First-principles data

Within GGA-PBE, Mg5In in P-62m, no. 189 is found to have a N(E) within ~0.4 eV of EF of 0.346 states/eV per atom.